Computed values

compound, symmetry, case, theory, volume [Å³ per atom]
intermetallic ReInAl2, I4/mmm, -, HSE06, 16.0
potassium aluminum hydride (KAlH2), Cmcm, -, PBEsol, 18.7
ordered MgS0.5Te0.5, P3m1, +0.75% (0001) biaxial strain, r2SCAN, 28.0
intermetallic W4Rh, I4/mmm, -, MACE-MPA-0 (machine-learned potential), 15.6